Crystal & Symmetry & Case & Method & Surface energy [J m⁻²] \\
\hline
titanium nickel germanide TiNiGe & Pnma & (100) slab, 12.3 Å thick film & PBEsol & 2.53 \\
Sn2SeTe & R-3m & (11-20) slab, 6.5 Å thick film & r2SCAN & 0.46 \\